The (001) surface of HfGeO4 (I41/a) (10.5 Å film) was studied in GGA-PBEsol, where its surface energy equals 1.1 J/m2.

A (001) slab of TiHf2N3 (Immm, No. 71) (9.4 Å thick) was studied in MACE-MPA-0 (machine-learned potential), where its surface energy equals 2.5 J/m2.

The (10-10) surface of PbZnSSe (P63mc) (6.8 Å film) was studied in GGA-PBE, where its surface energy equals 0.1 J/m2.

A (010) slab of CdAs (Pbca, No. 61) (7.8 Å thick) was studied in PET-OMat-S (machine-learned potential), where its surface energy equals 0.4 J/m2.

Within LDA, a (311) slab of CaCl2 (Fm-3m, No. 225) (10.0 Å thick) is found to have a surface energy of 0.5 J/m2.

Within WC, a (11-20) slab of SnGe4STe4 (R3m, No. 160) (8.4 Å thick) is found to have a surface energy of 0.3 J/m2.

Within PET-OMat-S (machine-learned potential), a (100) slab of SnWO4 (Cmmm, No. 65) (3.4 Å thick) is found to have a surface energy of 1.7 J/m2.

A (10-11) slab of As3P (R-3m, No. 166) (5.4 Å thick) was studied in SCAN (remark: doubtful: it includes the strain energy of another functional's geometry), where its surface energy equals 0.2 J/m2.

The (110) surface of YScN2 (P4/mmm) (21.3 Å film) was studied in GGA-PBEsol (remark: doubtful: it includes the strain energy of another functional's geometry), where its surface energy equals 1.1 J/m2.

Within LDA, the (111) surface of L12 LaSn3 (Pm-3m) (13.7 Å film) (remark: doubtful: it includes the strain energy of another functional's geometry) is found to have a surface energy of 0.7 J/m2.

A (001) slab of B20 RuGe (4.8 Å thick) was studied in GGA-PBE (remark: doubtful: it includes the strain energy of another functional's geometry), where its surface energy equals 1.2 J/m2.

Within PET-OMat-S (machine-learned potential), a (110) slab of CoSi2 (P4/mmm, No. 123) (9.5 Å thick) is found to have a surface energy of 1.0 J/m2.

Within GGA-PBEsol, a (10-10) slab of CdCu2Li (P6_3/mmc, No. 194) (7.3 Å thick) is found to have a surface energy of 1.4 J/m2.

The (010) surface of CoAl6 (Immm) (5.6 Å film) was studied in r²SCAN (remark: doubtful: it includes the strain energy of another functional's geometry), where its surface energy equals 1.4 J/m2.

A (11-20) slab of Cu2Pt (P-3m1, No. 164) (6.7 Å thick) was studied in LDA (remark: doubtful: it includes the strain energy of another functional's geometry), where its surface energy equals 2.3 J/m2.

Within GGA-PBEsol, a (0001) slab of Pb3Ba (R-3m, No. 166) (5.7 Å thick) is found to have a surface energy of 0.4 J/m2.